Computed values

* a-Sc₂O₃, reaction Sc-O + HF → Sc-F + H-O of one molecule with one Sc-O bond, at one 2.11 Å bond picked for a low product, with the attacked Sc bonded to 6 O, and the leaving O to 4 Sc at angles of 101°, 104° and 113° to the bond, before the molecule comes: r2SCAN+rVV10 (remark: a learned potential made the glass) QTAIM charge of the attacked Sc center 2.05 e, partial charge (Bader) on the leaving O -1.37 e